First-principles data

With r2SCAN meta-GGA, we obtain for rhombohedral Ag2TaNbO6 (space group R-3) (1/1 superlattice) a cell volume per atom of 12.1 A^3/atom.

Calculations on Sc4AlInN6 (space group Pmmn) (2 + 2 superlattice) with GGA-PBE yield a cell volume per atom of 11.4 A^3/atom.